Calculated properties

formula & system & theory & remark & ¹⁷O NMR quadrupolar coupling parameter C_Q [MHz] \\
\hline
amorphous InGaZnO4 & O atom (bonded to 2 In and 2 Ga; 2.71 Å from the defect) at an O vacancy (charge 0; the missing O was bonded to 3 In and 1 Zn; nearest metals In at 1.5 Å, In at 2.0 Å, In at 2.4 Å, Zn at 2.5 Å and Zn at 3.1 Å) & LAK on r2SCAN geometries & such values missed their lab check; a learned potential made the glass & 1.97 \\